hexagonal La3Au2Ag3 in P-62m, neutral O interstitial (O(i)), 24 atoms per supercell; GGA-PBEsol; density of states within about 0.4 eV of the Fermi level: 0.682 states/eV per atom
triclinic BaBiO3 in P-1, Sn incorporated on the Bi sublattice (Sn(Bi)) (site 2 of 2), 1 out of 6; TM; density of states within about 0.4 eV of the Fermi level: 0.118 states/eV per atom
La6In2CO in Fm-3m, P substituting for C, 1 in 4; r²SCAN; density of states within about 0.4 eV of the Fermi level: 0.520 states/eV per atom
rhombohedral Sc2Mn3Al in R-3m; r²SCAN; density of states within about 0.4 eV of the Fermi level: 0.847 states/eV per atom
orthorhombic La4Ce2CoSn2 in Amm2; AM05+SOC; density of states within about 0.4 eV of the Fermi level: 2.633 states/eV per atom; largest spin moment on one atom: 0.636 μB; largest orbital moment on one atom, in size: 0.640 μB
tetragonal BaSrCaTcO6 in I-4; GGA-PBEsol; density of states within about 0.4 eV of the Fermi level: 0.532 states/eV per atom; energy of mixing from Ba2CaTcO6 and Sr2CaTcO6 in the I4/m structure: 6.330 meV/atom
cubic PuO2 in Fm-3m; r²SCAN (remark: doubtful); density of states within about 0.4 eV of the Fermi level: 0.776 states/eV per atom; spin polarisation near the Fermi level: 100 %
hexagonal SrAuSi in P-6m2; PBEsol+SOC (remark: doubtful); density of states within about 0.4 eV of the Fermi level: 0.525 states/eV per atom
orthorhombic La4P3F in Cmmm, O incorporated on the P sublattice (O(P)) (site 1 of 2), 1 out of 12; r2SCAN+SOC; density of states within about 0.4 eV of the Fermi level: 0.425 states/eV per atom
Sr2Pt4Ga3Bi in C222; OFR2; density of states within about 0.4 eV of the Fermi level: 0.445 states/eV per atom
rhombohedral Al3C in R-3m, Ge incorporated on the Al sublattice (Ge(Al)) (12-fold site), 1 out of 21; SCAN; density of states within about 0.4 eV of the Fermi level: 0.212 states/eV per atom
Ca4Cu in Pm-3m, Au substituting for Cu, 1 in 8; optB88-vdW (remark: doubtful); density of states within about 0.4 eV of the Fermi level: 1.010 states/eV per atom
tetragonal Mg6CrNiO8 in P4/mmm, neutral Ni antisite on the Mg site (Ni(Mg)) (site 2 of 3), 32 atoms per supercell; r²SCAN; density of states within about 0.4 eV of the Fermi level: 0.147 states/eV per atom; spin polarisation near the Fermi level: -53.43 %; net spin moment of the cell: 12.25 μB; largest spin moment on one atom: 3.059 μB
rhombohedral Hf3Ti2C2N3 in R-3m, neutral Ti antisite on the Hf site (Ti(Hf)) (next to 6 C), 40 atoms per supercell; r2SCAN+rVV10; density of states within about 0.4 eV of the Fermi level: 0.289 states/eV per atom
Au3Ag7Zn in P3; r2SCAN+D3(BJ)-ATM (remark: doubtful); density of states within about 0.4 eV of the Fermi level: 0.239 states/eV per atom
epsilon-Ti2N in P4_2/mnm; WC; density of states within about 0.4 eV of the Fermi level: 0.519 states/eV per atom
Sc4PAsBi2 in P2/m; HSE; density of states within about 0.4 eV of the Fermi level: 0.198 states/eV per atom
fluorite-type PtIn2, Hg incorporated on the In sublattice (Hg(In)), 1 out of 16; r2SCAN-L; density of states within about 0.4 eV of the Fermi level: 0.403 states/eV per atom
hexagonal Ti2CuAl3 in P6_3/mmc; DFT-LDA; density of states within about 0.4 eV of the Fermi level: 0.849 states/eV per atom; spin polarisation near the Fermi level: -2.08 %; largest spin moment on one atom: 0.123 μB
hexagonal Y3InO in P6_3/mmc, La incorporated on the Y sublattice (La(Y)), x_La = 8.33%; r²SCAN; density of states within about 0.4 eV of the Fermi level: 0.796 states/eV per atom
rhombohedral Sc4Ag2ZnAl in R-3m, neutral Al antisite on the Sc site (Al(Sc)) (8-fold site), 32 atoms per supercell; HSE; density of states within about 0.4 eV of the Fermi level: 0.510 states/eV per atom
Fe3Ni20B6 in Fm-3m, neutral B-on-Ni antisite (12-fold site), 29-atom cell; GGA-PBEsol; density of states within about 0.4 eV of the Fermi level: 0.743 states/eV per atom; spin polarisation near the Fermi level: -23.12 %; net spin moment of the cell: 12.34 μB; largest spin moment on one atom: 3.111 μB
triclinic Zr2Ti2Se5Te3 in P1, neutral Ti monovacancy (V(Ti)), 36 atoms per supercell; mBEEF; density of states within about 0.4 eV of the Fermi level: 0.299 states/eV per atom
rhombohedral In3AlP4 in R-3m, neutral Al self-interstitial (Al(i)), 32 atoms per supercell; r²SCAN; density of states within about 0.4 eV of the Fermi level: 0.271 states/eV per atom